First-principles data

Calculations on an ultrathin sheet of MoSTe with PW91+SOC yield a calculated bandgap energy of 0.97 eV.
Calculations on HfZrSi3 (Cc) (-2.4% biaxial strain in the (001) plane) with DFT (r2SCAN) yield an average DOS within approximately ±0.2 eV of the Fermi level of 0.428 states/eV per atom, a strain-induced change in total energy of 9.484 meV/atom and an average in-plane stress (tensile positive) of -3.738 GPa.
Calculations on SnGeSi4O12 (C2) (-2.4% biaxial strain in the (001) plane) with HSE06@PBE yield a calculated lowest direct bandgap of 5.724 eV.
With r2SCAN+rVV10, we obtain for NbWTe4 (P-6m2) a ΔEf of -0.30 eV atom⁻¹.
With DFT (PBEsol), we obtain for Ti4InAlN2 (P-6m2) (-1.2% biaxial strain in the (11-20) plane) an out-of-plane strain ε⊥ for the (11-20) orientation of 0.745 %.
Calculations on FeCo3Cr2O8 (Cm) with PBE+U yield a ΔEf of -1.58 eV atom⁻¹.
With SevenNet-0 (machine-learned potential), we obtain for double perovskite Cs2AgAsCl6 a lowest zone-center optical phonon frequency (negative if imaginary) of 32.75 1/cm.
Calculations on SiSSe (P3m1) with PBE+D3(BJ) yield a calculated bandgap energy of 0.59 eV.
With DFT (PBEsol), we obtain for Ga3B3N5As (Cm) (+1.6% uniaxial strain along [100]) a lattice parameter along the a axis of 13.28 angstrom, a lattice constant b of 2.973 angstrom, a c lattice constant of 7.033 angstrom, a density of 4.771 g/cc, an average nearest-neighbor distance of 1.644 angstrom and a min. N–1NN distance of 1.380 angstrom.
With DFT (PBEsol), we obtain for Pb3ZrTi2O9 (Pmm2) a lattice parameter along the a axis of 3.963 angstrom, a lattice constant b of 11.79 angstrom, a c lattice constant of 4.272 angstrom, a density of 7.926 g/cc, an average nearest-neighbor distance of 2.021 angstrom and a min. Zr–1NN distance of 1.965 angstrom.
Calculations on HfZrO4 (P-4m2) (+1% biaxial strain in the (110) plane, other dimensions held) with PBE0 yield a calculated bandgap energy of 6.64 eV.
With CHGNet 0.3.0 (machine-learned potential), we obtain for GaAl4As4Sb (R3m) (-2.4% biaxial strain in the (0001) plane) a cell volume per atom of 24.2 Å³/atom.